Computed values

1. W2MoSe2S4 [P-6m2], Re on W's site, in the growth that favours it most: r2SCAN+rVV10 with HSE06 band edges (remark: further charges may be stable) formation energy with Fermi level in mid gap 0.99 eV
2. MgBaO2 [P4/nmm], V_Mg center, optimal growth conditions for forming the defect: r2SCAN with HSE06 band edges formation energy with Fermi level in mid gap 1.07 eV
3. Bi3Mg3La [R-3], C_Bi center, optimal growth conditions for forming the defect: r2SCAN+rVV10 with HSE06 band edges formation energy with Fermi level in mid gap 2.30 eV
4. Bi3TeO9B [P63], V_Te center, optimal growth conditions for forming the defect: r2SCAN with HSE06 band edges formation energy with Fermi level in mid gap 4.74 eV
5. wurtzite InSb, V_Sb center, optimal growth conditions for forming the defect: r2SCAN+rVV10 with HSE06 band edges formation energy with Fermi level in mid gap 2.16 eV
6. CdHgTe2 [P-4m2], V_Te center, optimal growth conditions for forming the defect: r2SCAN+rVV10 with HSE06 band edges (remark: further charges may be stable) formation energy with Fermi level in mid gap 1.40 eV
7. Na5Nd4Si4O16F [I-4], S on F's site, in the growth that favours it most: r2SCAN with HSE06 band edges (remark: further charges may be stable) formation energy with Fermi level in mid gap 1.66 eV
8. Ga4Se3S [P63mc], V_S center, optimal growth conditions for forming the defect: r2SCAN+rVV10 with HSE06 band edges formation energy with Fermi level in mid gap 1.88 eV
9. AlGaTe3 [Cc], V_Te center, lattice site 4a (0.4 0.08 0.65), growth environment most favourable for its incorporation: r2SCAN+rVV10 with HSE06 band edges (remark: further charges may be stable) formation energy with Fermi level in mid gap 1.40 eV
10. wurtz-stannite GaCd2AgS4, Li_Cd center, optimal growth conditions for forming the defect: r2SCAN with HSE06 band edges formation energy with Fermi level in mid gap 0.25 eV
11. CuDy3GeSe7 [P63], V_Cu center, optimal growth conditions for forming the defect: r2SCAN with HSE06 band edges (remark: further charges may be stable) formation energy with Fermi level in mid gap 0.37 eV
12. MgGa2SiN4 [I-42m], Zn on Ga's site, in the growth that favours it most: r2SCAN with HSE06 band edges (remark: further charges may be stable) formation energy with Fermi level in mid gap 1.29 eV
13. Ga4Y2Sr6O15 [C2], Ga_Y center, optimal growth conditions for forming the defect: r2SCAN with HSE06 band edges (remark: further charges may be stable) formation energy with Fermi level in mid gap 1.06 eV
14. monoclinic ZrO2 [P21/c], interstitial Co, in the growth that favours it most: r2SCAN with HSE06 band edges formation energy with Fermi level in mid gap 1.53 eV
15. InAlN2 [Pna21], interstitial N, in equilibrium with the phases into which the crystal would decompose: r2SCAN with HSE06 band edges formation energy with Fermi level in mid gap 3.61 eV
16. BiI3 [P-31m], Li_i center, equilibrated with the crystal's decomposition phases: r2SCAN+rVV10 with HSE06 band edges (remark: further charges may be stable) formation energy with Fermi level in mid gap -0.05 eV
17. argyrodite-type TaAg7S6 [Pc], Fe_Ta center, optimal growth conditions for forming the defect: r2SCAN with HSE06 band edges formation energy with Fermi level in mid gap 0.87 eV
18. LiAsF6 [R-3], Si on As's site, in the growth that favours it most: r2SCAN with HSE06 band edges (remark: further charges may be stable) formation energy with Fermi level in mid gap 0.24 eV
19. NiAs-type BaO, Ni_Ba center, optimal growth conditions for forming the defect: r2SCAN with HSE06 band edges formation energy with Fermi level in mid gap 1.87 eV
20. PtOF2 [Pca21], Li_i center, equilibrated with the crystal's decomposition phases: r2SCAN+rVV10 with HSE06 band edges (remark: further charges may be stable) formation energy with Fermi level in mid gap 0.04 eV
21. In2Se3 [Cc], As_Se center, lattice site 4a (0.18 0.08 0.39), growth environment most favourable for its incorporation: r2SCAN+rVV10 with HSE06 band edges formation energy with Fermi level in mid gap 0.76 eV
22. chalcopyrite BeSiAs2, V_Be center, optimal growth conditions for forming the defect: r2SCAN with HSE06 band edges formation energy with Fermi level in mid gap 1.61 eV
23. β-SnB4O7, F_O center, lattice site 2a (0 0.77 0.34), growth environment most favourable for its incorporation: r2SCAN with HSE06 band edges formation energy with Fermi level in mid gap 1.57 eV
24. TeOF2 [P21], O_i center, optimal growth conditions for forming the defect: r2SCAN+rVV10 with HSE06 band edges (remark: further charges may be stable) formation energy with Fermi level in mid gap 1.59 eV